DFT results

Formula  Space group  System  Functional  Refractive index at 589 nm with excitons
K2ScInO4  P-6m2  -  HSE06+BSE  1.975
In2HfSiO7  Cm, #8  +1.6% uniaxial strain along [001], other dimensions held  G0W0+BSE  1.923
Mg2HfGeO6  R3, #146  +2.4% uniaxial strain along [0001]  HSE06+BSE  2.006
SiN2  Pa-3, #205  +2.4% biaxial strain in the (001) plane  HSE06+BSE  2.337